| Formula | Symmetry | System | Method | Remark | Result |
|---|---|---|---|---|---|
| Pd6Zn2B | Fm-3m | (111) surface plane, 13.7-Å-thick slab | BEEF-vdW | doubtful: it includes the strain energy of another functional's geometry | E_surf 1.2 J m⁻² |
| Pd4Au3 | C2/m | - | PET-OMAD-S (machine-learned potential) | - | V/N 16 Å^3/atom |
| B2 ScIr | Pm-3m | (110) surface plane, 9.0-Å-thick slab | PET-OMAD-S (machine-learned potential) | - | E_surf 2.0 J m⁻² |
| Nb2Au | P4/nmm | - | r2SCAN+rVV10 | - | density of electronic states g(E) within roughly 0.2 eV on either side of the Fermi level 0.769 states/eV per atom |
| ordered In0.125Ga0.625Al0.25N | P-4m2 | P_N (next to 1 Al and 3 Ga), 1 out of 16 | r²SCAN | - | ΔE_sub 2.1 eV |
| SrRh4Si3 | P4/mmm | - | HSE12s | - | density of electronic states g(E) within roughly 0.4 eV on either side of the Fermi level 0.302 states/eV per atom |
| BeZnSe2 | Pmc2_1 | (010) surface plane, 13.2-Å-thick slab | r²SCAN | - | E_surf 0.5 J m⁻² |
| NbNi2Al5 | I4/mmm | (100) surface plane, 5.9-Å-thick slab | r2SCAN+rVV10 | - | vacuum work function 4.5 eV |
| VAu3 | P4/nmm | - | PET-OMAD-S (machine-learned potential) | - | V/N 16 Å^3/atom |
| Y2LuScO6 | P-6m2 | (11-20) surface, 7.2 Å film | r2SCAN+D3(BJ)-ATM | - | E_surf 1.5 J m⁻² |
| Pd3Au2In2Sn | R3m | (11-20) surface, 6.6 Å film | r²SCAN | - | vacuum work function 4.6 eV |
| La2Pd2Sn | - | film with its surfaces parallel to the (100) planes, ≈12-Å-thick layer with the outermost La substituted by Lu, indices in the ordered crystal's lattice basis | GGA-PBEsol | - | density of electronic states g(E) within roughly 0.2 eV on either side of the Fermi level 0.469 states/eV per atom |